magnesium gallium tin nitride MgGa2SnN4 (I-42m) by r2SCAN => stiffness matrix element C11 221 GPa, stiffness matrix element C12 132 GPa, stiffness matrix element C13 133 GPa, stiffness matrix element C33 236 GPa, stiffness matrix element C44 123 GPa, stiffness matrix element C66 127 GPa
MgP3O9 (Cc) by r²SCAN and HSE06 => stiffness matrix element C46 1.0 GPa
Ba5HfN4F2 (Amm2) by r2SCAN => stiffness matrix element C44 15.3 GPa, stiffness matrix element C55 18.4 GPa, stiffness matrix element C66 19.9 GPa
Al1 Cu2 O7 Sr2 Y1 (Ima2) by r²SCAN and HSE06 => stiffness matrix element C11 173 GPa, stiffness matrix element C12 74.8 GPa, stiffness matrix element C13 71.2 GPa, stiffness matrix element C22 252 GPa, stiffness matrix element C23 90.2 GPa, stiffness matrix element C33 277 GPa
lead gallium oxide PbGa2O4 (Ama2) by r2SCAN => stiffness matrix element C11 113 GPa, stiffness matrix element C12 41.7 GPa, stiffness matrix element C13 37.6 GPa, stiffness matrix element C22 105 GPa, stiffness matrix element C23 43.6 GPa, stiffness matrix element C33 142 GPa
Cu2MnTiS4 (I-42m) by r²SCAN and HSE06 => stiffness matrix element C11 97.9 GPa, stiffness matrix element C12 71.2 GPa, stiffness matrix element C13 68.1 GPa, stiffness matrix element C33 97.8 GPa, stiffness matrix element C44 24.6 GPa, stiffness matrix element C66 30.7 GPa
Al1 B2 Bi1 O6 (C2) by r2SCAN => stiffness matrix element C11 137 GPa, stiffness matrix element C12 34.2 GPa, stiffness matrix element C13 54.2 GPa, stiffness matrix element C22 23.9 GPa, stiffness matrix element C23 -0.6 GPa, stiffness matrix element C33 89.6 GPa
zinc gallium oxide Zn2Ga2O5 (R3m) by r2SCAN => stiffness matrix element C11 261 GPa, stiffness matrix element C12 181 GPa, stiffness matrix element C13 117 GPa, stiffness matrix element C33 312 GPa, stiffness matrix element C44 51.1 GPa, stiffness matrix element C14 6.4 GPa
Cd1 Cu2 S4 Si1 (I-42m) by r2SCAN => stiffness matrix element C11 112 GPa, stiffness matrix element C12 73.6 GPa, stiffness matrix element C13 67.2 GPa, stiffness matrix element C33 99.7 GPa, stiffness matrix element C44 41.8 GPa, stiffness matrix element C66 44.9 GPa
stannite CuZn2InSe4 by r2SCAN => stiffness matrix element C11 84.9 GPa, stiffness matrix element C12 52.7 GPa, stiffness matrix element C13 52.9 GPa, stiffness matrix element C33 85.5 GPa, stiffness matrix element C44 37.5 GPa, stiffness matrix element C66 36.6 GPa
wurtz-kesterite Li2CoSnS4 by r²SCAN and PBEsol+U => stiffness matrix element C44 20.4 GPa, stiffness matrix element C55 18.6 GPa, stiffness matrix element C66 15.2 GPa, stiffness matrix element C15 0.4 GPa, stiffness matrix element C25 -0.1 GPa, stiffness matrix element C35 -0.6 GPa
NbSbO4 (Pna21) by r2SCAN => stiffness matrix element C11 166 GPa, stiffness matrix element C12 35.3 GPa, stiffness matrix element C13 28.9 GPa, stiffness matrix element C22 98.4 GPa, stiffness matrix element C23 50.0 GPa, stiffness matrix element C33 164 GPa